Compound  Space group  System  Method  Remark  Result
tetragonal Be-Nb compound Be12Nb  I4/mmm  neutral point defect Be_Nb, cell size N_atoms = 52  r2SCAN+D3(BJ)+SOC  -  density of states within about 0.4 eV of the Fermi level 0.161 states/eV per atom
tetragonal In-Al compound InAl5  P4/mmm  -  r2SCAN+D3(BJ)-ATM  doubtful  density of states within about 0.4 eV of the Fermi level 0.363 states/eV per atom
gray tin (elemental tin)  -  point defect Pb_Sn, 1/32 substitution  vdW-DF3-opt1  -  density of states within about 0.4 eV of the Fermi level 0.107 states/eV per atom
Hf3Sc3Mn2Ru4  I4/mmm  -  r2SCAN  -  density of states within about 0.4 eV of the Fermi level 0.579 states/eV per atom; spin polarisation near the Fermi level -49.43 %; largest spin moment on one atom 3.065 μB